rev-vdW-DF2//r²SCAN+rVV10 gives GeI4 adsorbed on silanol-terminated α-cristobalite SiO2(101), 4.9 single (non-geminal) silanols per nm² (coverage 0.61 per nm², intact) (remark: the same calculation in r2SCAN+rVV10 missed its lab check) an adsorption energy (negative if bound) of -0.57 eV.

transition-state theory on ωB97M-V//PBE0-D3(BJ) with Lindemann falloff predicts that the gas-phase reaction Al(CH3)I2 → AlI + CH3I (remark: this method missed its lab check on main-group rates; the program warned about an electronic state) has a log10(k/s⁻¹) at 300 °C and 100 Pa N2 of -21.5.

HSE06 on r²SCAN+rVV10 geometries predicts that a free-standing (011) film of 8 cation layers cut from polar orthorhombic (Pca21) HfO2 (polar axis c, with 1 × (3 O replaced by 2 N) on each face per 37 Å² cell) (remark: this method missed its lab check; the k-mesh can miss a band edge) has an ionization energy from the bulk VBM at the positive polar surface of 6.44 eV and an ionization energy from the bulk VBM at the negative polar surface of 7.69 eV.

DD-RSH-CAM gives F_i in rhombohedral BTO a d_min(F–Ti), q = +1 of 2.05 Å and a d_min(F–Ti), q = -1 of 2.10 Å.

DFT (r2SCAN) gives CoSi2 (cobalt disilicide) [Fm-3m, cubic] (fluorite-type structure, in shear on (111) along [-1-12], other stresses relaxed) (remark: past the first instability in r2SCAN) an interatomic distance of the Si-Si neighbours stretched most by the load at 35% strain in shear of 3.556 Å, an interatomic distance of the Si-Si neighbours stretched most by the load at 38.5% strain in shear of 3.645 Å and an interatomic distance of the Si-Si neighbours stretched most by the load at 42% strain in shear of 3.737 Å.

ωB97M-V/C-PCM//B3LYP-D4 gives the aqueous cleavage of the Si-Cl bond of Si(OSiH3)(OH)2-Cl (a cluster model of SiO2 with leftover Cl) by water (helped by HF) (3 further explicit waters, etchant at 1 mol/L, associative path) (remark: this method missed its lab check) an overall free-energy barrier ΔG‡ (25 °C, largest climb from the reactants or any earlier minimum) of 51.5 kJ mol⁻¹ and a log10(k_Eyring/s⁻¹) per bond at 25 °C with 1 mol/L etchant of 3.8.

r²SCAN ΔSCF predicts that an O atom (neighbours Zn at 1.99 Å (which has 5 O), In at 2.01 Å (4 O), In at 2.07 Å (5 O); 2.66 Å from the defect) at an O vacancy holding one H (charge +1; as H on metal; the missing O was bonded to 2 In and 1 Ga; nearest metals Ga at 1.6 Å, In at 2.1 Å, In at 2.9 Å, In at 3.1 Å and Ga at 3.2 Å) in amorphous oxide with a metal composition of In:Ga:Zn = 4:2:3 (remark: not checked against measurements; a learned potential made the glass; without the cell's charged background, about 0.2 eV higher per unit of positive charge) has an O 1s chemical shift in binding energy, referenced to the average of all O sites in the defect-free film of -0.36 eV.

rev-vdW-DF2//r²SCAN+rVV10 predicts that the removal of one surface atom as RuF4(g) on F adsorbed on clean Ru(0001), coverage 11.9 nm⁻² (0.76 nm² cell) (remark: not checked against measurements; an upper bound) has a removal energy of the most easily removed site found, with surface species providing any ligands of 5.11 eV.

rev-vdW-DF2 predicts that CH3O on Al-terminated theta-CuAl2(001) (1.46 nm² cell) (remark: the surface itself rearranges) has a work function at a coverage of 5.5 per nm² of 2.52 eV, a Δq_Bader per adsorbate (mean, negative for electron gain) at 5.5 nm⁻² of -0.96 e and a work function at a coverage of 8.2 per nm² of 1.90 eV.

r²SCAN+rVV10 gives the (0001) surface of α (corundum, R-3c) Al2O3 (with water at a chemical potential of -1.5 eV from a free molecule's energy at 0 K, lowest termination found) (remark: this method missed its lab check) a surface energy of 1.93 J/m².

DD-PBE0 gives interstitial H in amorphous In-Ga-Zn oxide (In:Ga:Zn = 1:3:2) (mean over sites) (remark: a learned potential made the glass; not checked against measurements) a conduction band minimum minus the (+1/-1) transition level (hydride centers only at charge -1) of -0.12 eV.

ωB97X-D3(BJ) predicts that gaseous CI3 (name: triiodomethyl radical) has a Hirshfeld charge on C of -0.18 e, a Hirshfeld (stockholder) charge of each I atom of 0.06 e, a spin population (Hirshfeld) of the carbon atom of 0.62 and a per-atom I Hirshfeld spin population of 0.13.

transition-state theory on r²SCAN+rVV10 gives the reaction Hf(NO3)4 → Hf(NO3)3* + NO3* on hydroxylated m-ZrO2(-111) with 4.5 bridging OH/nm² (1.33 nm² cell, gas at 10 Pa) (remark: this method missed its lab check on sticking probabilities; a higher saddle may lie on the way; includes a rearrangement of the surface; the adsorbed molecule has a nearly broken bond) an activation energy for reaction out of the adsorbed state from the Arrhenius equation at 250 °C of 0.85 eV, a log10(A / s⁻¹) for the reaction from the adsorbed state at 250 °C of 13.8, a log10 of the rate constant from the adsorbed state in s⁻¹ at 250 °C of 5.7 and a log₁₀ of the forward reaction rate per surface site (s⁻¹) at 250 °C, back reaction ignored of 4.0.

a collision-limit estimate on ωB97M(2)//PBE0-D3(BJ) gives the gas-phase reaction YCl2(NEtMe) → YCl2 + NEtMe (remark: not checked against measurements) an upper bound on log10(k∞/s⁻¹) at 200 °C of -20.9, an upper bound on log10(k∞/s⁻¹) at 300 °C of -13.8 and an upper bound on log10(k∞/s⁻¹) at 400 °C of -8.9.

DFT-LDA gives polar Pca2₁ ZrO2 with cation-site fractions of 6.25% Sc and 6.25% Ta (stress-free, one quasi-random Zr28Sc2Ta2O64 cell, single domain, axis 1 the long one and 3 along the polarization as counted from fluorite) (remark: not checked against measurements) a piezoelectric charge coefficient (d33) of -3.3 pm/V, a piezoelectric charge coefficient (d31) of -1.1 pm/V, a piezoelectric charge coefficient (d32) of -2.7 pm/V, a piezoelectric charge coefficient (d15) of -2.2 pm/V, a piezoelectric charge coefficient (d24) of 9.0 pm/V and a d33,f piezo coefficient of a clamped thin film (c-axis direction) of -4.65 pm/V.

DD-PBE0 on HSE06 geometries predicts that the O_C-B_Si associate in 4H-silicon carbide [P63mc, hexagonal] (4H polytype, charge 0, spin 1/2, on the hexagonal site of C and the quasi-cubic site of Si, about Cs symmetry, nucleus: O with 3 Si at 1.83 to 1.85 Å, part of the defect, 2.79 Å from the atom with the most spin) has a ¹⁷O isotropic hyperfine coupling constant of -97.4 MHz, a ¹⁷O dipolar hyperfine coupling T (A∥ = a_iso + 2T) of -1.23 MHz, a ¹⁷O NQCC of 6.43 MHz and a spin-up minus spin-down electron count in the atom's Voronoi cell of 0.028 electrons.

RPBE gives an N dangling bond (backed by three Ga) near the interface of Al2O3 on GaN(0001) (1.1 Å into the GaN from interface 2, the N face, (000-1), of GaN against Al2O3, total charge 0, reaction: N• + H2 → N-H + H) (remark: one path at one site in one model; the start was held apart, and is no minimum; the released atom ends up bonded, not free; not checked against measurements) a total-energy change from initial to final state of -0.79 eV.

RPBE + defect scattering theory gives Ga_Si in NiSi (nickel monosilicide) [Pnma, orthorhombic] (remark: not checked against measurements) an average residual resistivity per at.% over crystal directions, dilute limit of 1.18 μΩ cm per at.%.

rev-vdW-DF2 gives loss of one F atom from adsorbed SiCl2F to the surface, forming SiCl2* and F*, on Si-terminated Mo3Si(110) (remark: this method missed its lab check) a reaction barrier measured from the adsorbed reactant of 0.67 eV.

r²SCAN-D4//ωB97X-D3(BJ) predicts that the InCl(NSi2H6)⁺ + Cl + 2e⁻ channel in electron ionization of gaseous InCl2(NSi2H6) (remark: not checked against measurements) has a thermochemical threshold at 0 K of 11.21 eV.

scalar-relativistic PBE0 gives a pair of neutral F and Cu atoms in vacuum (lowest electronic state found, relative to the separate atoms) (remark: not checked against measurements) a V(r = 0.15 Å) of 8900.5 eV, a V(r = 0.2 Å) of 5044.3 eV, a V(r = 0.25 Å) of 3157.4 eV, a V(r = 0.3 Å) of 2128.9 eV, a V(r = 0.35 Å) of 1449.2 eV and a V(r = 0.4 Å) of 988.5 eV.

B3LYP-D4/C-PCM with no outer waters gives [WOCl(OH)2(H2O)2](aq) (distorted octahedral, doublet) a largest harmonic vibrational wave number ν̃ of 3821 cm^-1.

LAK on r²SCAN geometries predicts that an O atom (bonded to 2 Ga and 1 Zn; 3.37 Å from the defect) at an O vacancy holding one H (charge +1; as H on metal; the missing O was bonded to 2 In and 2 Ga; nearest metals In at 2.0 Å, Ga at 2.3 Å, In at 2.3 Å, Ga at 2.4 Å and In at 2.9 Å) in amorphous oxide with a metal composition of In:Ga:Zn = 3:2:1 (remark: such values missed their lab check; a learned potential made the glass; the sign means little, as η is near 1) has a ¹⁷O quadrupolar coupling constant C_Q of 3.81 MHz.

HSE06 on r²SCAN geometries predicts that an O atom (bonded to 1 In and 3 Zn; 3.40 Å from the defect) at an O vacancy holding one H (charge +1; as H on metal; the missing O was bonded to 2 In and 1 Zn; nearest metals Zn at 1.8 Å, In at 2.1 Å, Zn at 2.7 Å, In at 2.7 Å and Zn at 2.9 Å) in amorphous oxide of In and Zn in the atomic ratio 1:3 (remark: such values missed their lab check; a learned potential made the glass; includes a lasting rearrangement of the glass) has a ¹⁷O quadrupolar coupling constant C_Q of 3.30 MHz.

DFT (r2SCAN) gives wz-Al0.75Sc0.25N with Hf and compensating vacancies on 18.8% and 6.25% of the cation lattice sites, respectively (stress-free, one quasi-random Al24Sc12Hf9N48 cell) (remark: the same calculation in r2SCAN+rVV10 missed its lab check) an εxx^∞ (x ⊥ c) of 5.39 and an electronic dielectric constant along [0001] of 5.87.

ωB97M-V//ωB97X-D3(BJ) gives the gas-phase dissociative ionization e⁻ + nBu → nPr⁺ (rearranged) + CH2 + 2 e⁻ (parent molecule: butyl radical) (remark: not checked against measurements) a thermochemical threshold at 0 K of 11.29 eV.

DFT (r2SCAN) gives Pd_Mg in rock salt magnesium oxide a d_min(Pd–O), q = +2 of 2.03 Å, a Pd off-site displacement, q = +2 of 0.01 Å, a d_min(Pd–O), q = -1 of 2.24 Å and a Pd off-site displacement, q = -1 of 0.00 Å.

ωB97M-V//ωB97X-D3(BJ) gives the gas-phase dissociative ionization e⁻ + GaMe(NH3) → GaMe⁺ + NH3 + 2 e⁻ (remark: not checked against measurements) a thermochemical threshold at 0 K of 8.11 eV.

HSE06 (relaxed in HSE06) predicts that interstitial O in amorphous In-Ga-Zn-O with an In:Ga:Zn atomic ratio of 1:4:1 (mean over sites) (remark: a learned potential made the glass; not checked against measurements, and a related check on crystals missed) has a U_eff of -0.78 eV.

HSE06 on r²SCAN+rVV10 geometries gives Yb-doped, O-deficient tetragonal ZrO2 (P42/nmc) with Yb on 18.8% of cation sites and compensating vacancies on 4.69% of O sites (stress-free, one quasi-random Zr26Yb6O61 cell) (remark: not checked against measurements; nearer to cubic than to tetragonal; 4f levels left out) a computed VBM–CBM gap (counting any defect levels) of 5.40 eV.

HSE06 ΔSCF on r²SCAN geometries predicts that Sn_Zn in B4 zinc oxide (charge +2, atom: O with 1 Sn at 1.97 Å and 3 Zn at 2.07 to 2.09 Å, 2.0 Å from the defect) (remark: such values missed their lab check) has a binding-energy shift of the O 1s photoemission peak from its position in the defect-free material of 1.95 eV.

RPBE predicts that Cl2 on an otherwise clean Rh(111) surface (coverage 1.01 per nm², reacted: split into 2 × Cl (on Rh), 1 Cl-Cl bond opened) (remark: the same calculation in r2SCAN+rVV10 missed its lab check) has a reactive chemisorption energy, gas-phase reference (negative = exothermic) of -3.39 eV.